Crystal & Space group & System & Method & Average outward displacement of the defect's nearest neighbors [Å] & Maximum host-atom displacement Δr$_{max}$ [Å] \\
\hline
AuCrSe$_{4}$ & P2/m, no. 10 & neutral Au vacancy, supercell of 24 atoms & r²SCAN & -0.480 & 0.499 \\
Ti$_{2}$Mg$_{2}$SrO$_{7}$ & Imm2, no. 44 & neutral Mg-on-Ti antisite defect, supercell of 24 atoms & r²SCAN & 0.076 & 0.133 \\
Mo$_{3}$ZrC$_{2}$N$_{2}$ & C2/m, no. 12 & neutral Mo-on-N antisite defect, supercell of 32 atoms & r²SCAN & 0.143 & 0.322 \\
GeSi7 & Pmn21 & neutral Si-on-Ge antisite, 32-atom cell & r²SCAN & -0.034 & 0.037 \\
Ta5WCN5 & Pm & neutral Ta vacancy (site 5 of 5), 24-atom cell & r²SCAN & 0.109 & 0.158 \\
Ir$_{3}$Ge & I4/mcm, no. 140 & neutral Ge vacancy, supercell of 32 atoms & r²SCAN & -0.058 & 0.077 \\
Al$_{2}$In$_{2}$N$_{3}$P & Pm, no. 6 & neutral P vacancy, supercell of 32 atoms & r²SCAN & -0.229 & 0.402 \\
Hf4NbC2N3 & I4mm & neutral Nb vacancy, 50-atom cell & r²SCAN & 0.082 & 0.142 \\